- monoclinic NiSbO2Cl [P2_1/m]: r²SCAN+U+rVV10 electrons per atom (filled shells, Ni 3d) 8.2, band centre from the valence band top (filled shells, Ni 3d) -3.66 eV, electrons per atom (filled shells, Sb 5s) 1.6, band centre from the valence band top (filled shells, Sb 5s) -6.54 eV, electrons per atom (filled shells, Sb 5p) 1.5, band centre from the valence band top (filled shells, Sb 5p) -4.11 eV
- trigonal W3MoTe2Se2S4 [P3m1]: r²SCAN+rVV10 electrons per atom (filled shells, W 5d) 5.0, band centre from the Fermi level (filled shells, W 5d) -3.54 eV, electrons per atom (filled shells, Mo 4d) 5.1, band centre from the Fermi level (filled shells, Mo 4d) -4.18 eV, electrons per atom (filled shells, Te 5s) 1.8, band centre from the Fermi level (filled shells, Te 5s) -11.59 eV
- Na4Sc3MoO8 [R-3m]: r²SCAN+U electrons per atom (filled shells, Sc 3d) 1.2, band centre from the valence band top (filled shells, Sc 3d) -3.74 eV, electrons per atom (filled shells, Mo 4d) 4.1, band centre from the valence band top (filled shells, Mo 4d) -2.74 eV, electrons per atom (filled shells, O 2p) 5.1, band centre from the valence band top (filled shells, O 2p) -3.28 eV
- orthorhombic Sr2PbNiO5 [Cmc2_1]: r²SCAN+U electrons per atom (filled shells, O 2p) 5.1, band centre from the valence band top (filled shells, O 2p) -2.35 eV